According to binary-encounter-Bethe (BEB) theory on G0W0 levels//ωB97X-D3(BJ), gaseous Ge2H6 (name: digermane) (remark: not checked against measurements) has a total electron-impact ionization cross section at 100 eV of 8.94 Å², a total electron-impact ionization cross section at 200 eV of 6.48 Å², a total electron-impact ionization cross section at 500 eV of 3.53 Å² and a total electron-impact ionization cross section at 1000 eV of 2.08 Å².
According to binary-encounter-Bethe (BEB) theory on G0W0 levels//ωB97X-D3(BJ), gaseous TiCl(OH)3 (name: chlorotrihydroxotitanium) (remark: not checked against measurements) has a total electron-impact ionization cross section at 100 eV of 13.0 Å², a total electron-impact ionization cross section at 200 eV of 10.8 Å², a total electron-impact ionization cross section at 500 eV of 6.60 Å² and a total electron-impact ionization cross section at 1000 eV of 4.07 Å².
According to binary-encounter-Bethe (BEB) theory on G0W0 levels//ωB97X-D3(BJ), gaseous ReF5 (name: rhenium pentafluoride) (remark: not checked against measurements) has a total electron-impact ionization cross section at 100 eV of 10.2 Å², a total electron-impact ionization cross section at 200 eV of 9.47 Å², a total electron-impact ionization cross section at 500 eV of 6.30 Å² and a total electron-impact ionization cross section at 1000 eV of 4.02 Å².
At the binary-encounter-Bethe (BEB) theory on G0W0 levels//ωB97X-D3(BJ) level, gaseous COCl2 (name: carbonyl chloride) (remark: not checked against measurements) shows a total electron-impact ionization cross section at 100 eV of 9.14 Å², a total electron-impact ionization cross section at 200 eV of 7.38 Å², a total electron-impact ionization cross section at 500 eV of 4.38 Å² and a total electron-impact ionization cross section at 1000 eV of 2.66 Å².
According to binary-encounter-Bethe (BEB) theory on G0W0 levels//ωB97X-D3(BJ), gaseous SnMe(OH)3 (name: trihydroxo(methyl)tin) (remark: not checked against measurements) has a total electron-impact ionization cross section at 100 eV of 12.5 Å², a total electron-impact ionization cross section at 200 eV of 10.3 Å², a total electron-impact ionization cross section at 500 eV of 6.20 Å² and a total electron-impact ionization cross section at 1000 eV of 3.80 Å².
According to binary-encounter-Bethe (BEB) theory on G0W0 levels//ωB97X-D3(BJ), gaseous SiMe3(hfac) (name: (hexafluoroacetylacetonato)trimethylsilane) (remark: not checked against measurements) has a total electron-impact ionization cross section at 100 eV of 29.8 Å², a total electron-impact ionization cross section at 200 eV of 25.5 Å², a total electron-impact ionization cross section at 500 eV of 15.9 Å² and a total electron-impact ionization cross section at 1000 eV of 9.93 Å².
At the binary-encounter-Bethe (BEB) theory on G0W0 levels//ωB97X-D3(BJ) level, gaseous NH2OH (name: hydroxylamine) (remark: not checked against measurements) shows a total electron-impact ionization cross section at 100 eV of 4.83 Å², a total electron-impact ionization cross section at 200 eV of 4.07 Å², a total electron-impact ionization cross section at 500 eV of 2.50 Å² and a total electron-impact ionization cross section at 1000 eV of 1.54 Å².
At the binary-encounter-Bethe (BEB) theory on G0W0 levels//ωB97X-D3(BJ) level, gaseous AlBr3 (name: aluminium tribromide) (remark: not checked against measurements) shows a total electron-impact ionization cross section at 100 eV of 13.9 Å², a total electron-impact ionization cross section at 200 eV of 10.3 Å², a total electron-impact ionization cross section at 500 eV of 5.68 Å² and a total electron-impact ionization cross section at 1000 eV of 3.36 Å².